| Crystal | Case | Method | Remark | Bond dissociation energy at 0 K [eV] |
|---|---|---|---|---|
| Pt(O2CH) → Pt + O2CH (gas phase) | - | ωB97M-V//ωB97X-D3(BJ) | not checked against measurements; a ground state's spin is unsure | 3.12 |
| gas-phase dissociation Nb(NtBu)Cl3 → Nb(NtBu)Cl2 + Cl | - | PBE0-D3(BJ)//ωB97X-D3(BJ) | not checked against measurements | 4.57 |
| Ni(OH) + Cl channel of gas-phase NiCl(OH) dissociation | - | B2GP-PLYP-D3(BJ)//ωB97X-D3(BJ) | not checked against measurements; spin-contaminated; an electronic state is unsure | 4.52 |
| BrF + F channel of gas-phase BrF2 dissociation | - | PBE0-D3(BJ)//ωB97X-D3(BJ) | not checked against measurements | 1.43 |
| the gas-phase dissociation BCl2(OSiMe3) → BCl(OSiMe3) + Cl | - | PBE0-D3(BJ)//ωB97X-D3(BJ) | not checked against measurements | 5.08 |
| MoF3Cl + F channel of gas-phase MoF4Cl dissociation | - | r²SCAN-D4//ωB97X-D3(BJ) | not checked against measurements | 4.19 |
| the gas-phase dissociation InH2(tBu) → InH2 + tBu | - | ωB97M-V//ωB97X-D3(BJ) | not checked against measurements | 2.21 |
| gas-phase dissociation BEt2Cl → BEt2 + Cl | - | ωB97M-V//ωB97X-D3(BJ) | not checked against measurements | 5.44 |
| the gas-phase dissociation Hdmae → (CH3)2NCH2CH2 + OH | parent molecule: 2-dimethylaminoethanol | B2GP-PLYP-D3(BJ)//ωB97X-D3(BJ) | not checked against measurements | 3.97 |
| the gas-phase dissociation Et2O → CH3CH2OCH2CH2 + H | parent molecule: diethyl ether | ωB97M-V//ωB97X-D3(BJ) | not checked against measurements | 4.32 |
| ZnBr + I channel of gas-phase ZnBrI dissociation | - | PBE0-D3(BJ)//ωB97X-D3(BJ) | not checked against measurements | 3.20 |
| gas-phase dissociation Se(SiMe3)Cl → Se(SiMe3) + Cl | - | r²SCAN-D4//ωB97X-D3(BJ) | not checked against measurements | 2.64 |
| the gas-phase dissociation Bi(OH)2 → Bi(OH) + OH | - | r²SCAN-D4//ωB97X-D3(BJ) | not checked against measurements | 2.69 |
| RuO2F2 + O channel of gas-phase RuO3F2 dissociation | - | CCSD(T)//ωB97X-D3(BJ) | not checked against measurements; some of this molecule's thresholds have a large triples correction | 1.90 |
| OsH3 + H channel of gas-phase OsH4 dissociation | - | ωB97M-V//ωB97X-D3(BJ) | not checked against measurements | 2.93 |
| the gas-phase dissociation Hf(OMe)3 → Hf(OMe)2 + OCH3 | - | r²SCAN-D4//ωB97X-D3(BJ) | not checked against measurements | 5.19 |
| CHF2CF2(g) dissociating to CHF2(g) and CF2(g) | parent molecule: 1,1,2,2-tetrafluoroethyl radical | PBE0-D3(BJ)//ωB97X-D3(BJ) | not checked against measurements | 2.50 |
| gas-phase dissociation AlF3(py) → AlF2(py) + F | py: pyridine | B2GP-PLYP-D3(BJ)//ωB97X-D3(BJ) | not checked against measurements | 7.13 |
| ZnCl2(CO)(g) dissociating to ZnCl2(g) and CO(g) | - | B2GP-PLYP-D3(BJ)//ωB97X-D3(BJ) | not checked against measurements | 0.17 |
| gas-phase dissociation Ru(chd) → Ru + chd | chd: 1,3-cyclohexadiene | r²SCAN-D4//ωB97X-D3(BJ) | not checked against measurements; an atom's spin-orbit lowering may be too small | 2.45 |
| gas-phase dissociation BMe2(OiPr) → BMe2 + OiPr | - | CCSD(T)//ωB97X-D3(BJ) | not checked against measurements | 5.98 |
| gas-phase dissociation Ge(O)Me → GeMe + O | - | CCSD(T)//ωB97X-D3(BJ) | not checked against measurements | 4.69 |
| C2F + H channel of gas-phase C2HF dissociation | parent molecule: fluoroacetylene | CCSD(T)//ωB97X-D3(BJ) | not checked against measurements | 5.74 |
| gas-phase dissociation Ru(EtCp)(CO)2 → Ru(EtCp)(CO) + CO | - | ωB97M-V//ωB97X-D3(BJ) | not checked against measurements; far from the other functionals | 2.11 |
| gas-phase dissociation Si(OH)(OMe)2 → Si(OMe)2 + OH | - | ωB97M-V//ωB97X-D3(BJ) | not checked against measurements | 3.19 |
| gas-phase dissociation TaCl5(NHMe2) → TaCl4(NHMe2) + Cl | - | PBE0-D3(BJ)//ωB97X-D3(BJ) | not checked against measurements | 3.67 |
| gas-phase dissociation BH3(thf) → BH2(thf) + H | thf: tetrahydrofuran | r²SCAN-D4//ωB97X-D3(BJ) | not checked against measurements | 4.10 |
| (CF3CO)2O(g) dissociating to CF3C(O)OCO(g) and CF3(g) | parent molecule: trifluoroacetic anhydride | PBE0-D3(BJ)//ωB97X-D3(BJ) | not checked against measurements | 3.61 |
| TeOF + O channel of gas-phase TeO2F dissociation | - | ωB97M-V//ωB97X-D3(BJ) | not checked against measurements | 2.46 |
| GaCl2 + Br channel of gas-phase GaCl2Br dissociation | - | CCSD(T)//ωB97X-D3(BJ) | not checked against measurements | 3.58 |
| Zn(OAc)2(g) dissociating to Zn(OAc)(g) and OAc(g) | - | r²SCAN-D4//ωB97X-D3(BJ) | not checked against measurements | 4.09 |
| gas-phase dissociation ZrCl4(NCMe) → ZrCl4 + MeCN | NCMe: acetonitrile | ωB97M-V//ωB97X-D3(BJ) | not checked against measurements | 0.72 |